Computed values

AlGa2As3 (I-4m2), neutral Al-on-Ga antisite, 54-atom cell, from the pure elements | r²SCAN (remark: doubtful: it includes the strain energy of another functional's geometry) | ΔE$_{f}$ -0.4 eV
Mn-Sn compound Mn$_{3}$Sn (P6$_{3}$/mmc), (0001)-oriented surface, 6.5-Å-thick slab | LDA | N(E) within ~0.2 eV of E$_{F}$ 0.988 states/eV per atom | spin polarisation in the vicinity of the Fermi level -59.02 % | largest single-site spin moment (m$_{max}$) 3.772 μB
gallium selenide GaSe, Hg replacing Ga (HgGa) in a sheet, in-plane strain ε$_{xx}$ = ε$_{yy}$ = -1%, 12.5% Hg | HSEsol (remark: doubtful: differences from other cells or methods may come from unequal k-meshes, smearings or other settings) | E$_{vac}$ − E$_{F}$ 6.4 eV
Al$_{2}$Ga$_{2}$SbAs$_{3}$ (Cmm2) | MACE-MPA-0+D3(BJ) (machine-learned potential) | bulk modulus 71 GPa
NaScSTe (R3m) | LDA | calculated E$_{g}$ (direct) 1.103 eV
ordered In$_{0.5}$Al$_{0.5}$N (P3m1), neutral N self-interstitial ($\mathrm{N_{i}}$), 36 atoms/cell | LDA | net spin magnetisation per cell 1 μB | largest single-site spin moment (m$_{max}$) 0.625 μB
beta-Si$_{3}$N$_{4}$ (P6$_{3}$/m), (0001)-oriented surface, 5.9-Å-thick slab | HSE06@PBE | ionization potential (IP) 7.0 eV
PbMgSeTe (R3m), (11-20) surface, 4.3 Å film | HSE06 | EA 3.1 eV
tantalum niobium nitride Ta$_{5}$NbN$_{3}$ (Cm) | PET-OMAD-S (machine-learned potential) | transverse elastic wave velocity in the polycrystal 2.893 km/s | Debye temperature from elastic constants 407.9 K
Li-Pd-Al compound LiPdAl$_{2}$ (Fm$\bar{3}$m), Ag replacing Li (AgLi), 1 out of 8 | BLYP (remark: doubtful) | ΔE$_{sub}$ 1.1 eV
Ir-Rh compound Ir$_{3}$Rh (I4/mmm) | PBEsol | volume per atom 14 Å³ per atom
hafnium titanium vanadium nitride HfTi$_{2}$V$_{2}$N$_{5}$ (Immm), (001)-oriented surface, 15.0-Å-thick slab | PBEsol | surface energy γ 2.8 J m-2